Calculated properties

TaW2MoP4 (C2) by MS-B86bl (remark: doubtful: it includes the strain energy of another functional's geometry) => formation energy -0.5 eV/atom
HfMoGe2 (Imm2) by r2SCAN => atomic volume 18 Å³ per atom
PtNi2Si3 (P4/mmm) by r²SCAN+rVV10 => atomic volume 12 Å³ per atom
zinc-blende MgSe (F-43m) by GLLB-SC => calculated minimum vertical band gap 5.022 eV [lab value: band gap = 4.05 eV (zinc blende, 300 K)]
MoRh (P2/m) by optB88-vdW => density of electronic states g(E) within roughly 0.2 eV on either side of the Fermi level 0.754 states/eV per atom
CaRu2O6 (P-31m) by LDA (remark: doubtful: it includes the strain energy of another functional's geometry) => formation energy -1.8 eV/atom
Hf6N2O (P-31m) by MS-B86bl => density of electronic states g(E) within roughly 0.4 eV on either side of the Fermi level 0.642 states/eV per atom
WVS3Se (P3m1) by HSEsol => net magnetization 0.2 μ_B/atom
Pb2CuO2F2 (I4/mmm) by r2SCAN (remark: without LO-TO splitting) => ω_max(Γ) 601 cm^-1
PbTe3 (P4/mmm), in the SnTe3 lattice by PBEsol (remark: without LO-TO splitting) => ω_max(Γ) 145 cm^-1
dititanium carbide (P4_2/mnm) by r2SCAN => electron-phonon mass enhancement parameter λ 0.382, electronic mean free path at T = 300 K 4.585 nm
GeSiN2O (Cm) by r2SCAN => unit-cell parameter a 10.18 Å, cell length b 2.979 Å, lattice parameter c 4.774 Å, ρ_calc 3.741 g/cm³, average nearest-neighbor distance ⟨d_NN⟩ 1.697 Å, angle between the a and c axes of the conventional cell 117.4 °